{"compound": "ZrPd7", "space_group": "I4/mmm", "method": "r2SCAN", "interband ε2 (3 eV)": 14, "interband ε2 (5 eV)": 6.9}
{"compound": "LaPtZnGe2", "space_group": "P4/nmm", "method": "r2SCAN", "interband ε2 (3 eV)": 16, "interband ε2 (5 eV)": 7.2}
{"compound": "BaNiPdAs2", "space_group": "I-4m2", "method": "r2SCAN", "wavelength (dip in reflectance) [nm]": 560, "reflectance (dip in reflectance) [%]": 27}
{"compound": "Ho3GaO6", "space_group": "Cmc2_1", "method": "r2SCAN", "mean Bader basin volume (Ho) [Å³]": 12.9, "mean Bader basin volume (Ga) [Å³]": 9.2, "mean Bader basin volume (O) [Å³]": 13.6}